Q: What does r2SCAN+rVV10 give for non-crystalline IGTO (In:Ga:Sn = 48:32:20) (remark: a learned potential made the glass)?
A: The density is 6.41 g cm⁻³.

Q: What does r2SCAN+rVV10 give for non-crystalline indium-germanium-tellurium (19 at.% In, 27 at.% Ge and 54 at.% Te) (remark: a learned potential made the glass)?
A: The density is 5.630 g cm⁻³, the modulus of elasticity is 28.939 GPa, the average coordination number Z is 3.183, the mean bond length ⟨d⟩ is 2.786 Å and the ΔE_form is -0.109 eV atom⁻¹.

Q: What does r2SCAN+rVV10 give for non-crystalline Li-doped SiO2 (5 cation % Li) (remark: a learned potential made the glass)?
A: The density is 2.250 g cm⁻³, the modulus of elasticity is 67.443 GPa, the avg. CN of cations is 3.976, the mean bond length ⟨d⟩ is 1.636 Å and the ΔE_form is -2.947 eV atom⁻¹.

Task: estimate the r2SCAN+rVV10 result for amorphous Si32Ge29Se39 (remark: a learned potential made the glass).
Answer: density 4.036 g cm⁻³, modulus of elasticity 49.724 GPa, average coordination number Z 3.213, mean bond length ⟨d⟩ 2.392 Å and ΔE_form -0.105 eV atom⁻¹

Task: estimate the r2SCAN+rVV10 result for amorphous Bi53Pb33Ta14 oxide (remark: a learned potential made the glass).
Answer: density 8.25 g cm⁻³

Q: What does r2SCAN+rVV10 give for non-crystalline arsenic-tellurium-selenium (6 at.% As, 7 at.% Te and 87 at.% Se) (remark: a learned potential made the glass)?
A: The density is 4.32 g cm⁻³.

Q: What does r2SCAN+rVV10 give for non-crystalline Zn-Zr-Sn-O (cation ratio Zn:Zr:Sn = 66:26:8) (remark: a learned potential made the glass)?
A: The density is 5.539 g cm⁻³, the modulus of elasticity is 103.782 GPa, the avg. CN of cations is 4.846, the mean bond length ⟨d⟩ is 2.037 Å and the ΔE_form is -2.249 eV atom⁻¹.

Task: estimate the r²SCAN result for a-TaCu (remark: a learned potential made the glass; some cells are partly ordered).
Answer: density 13.5 g cm⁻³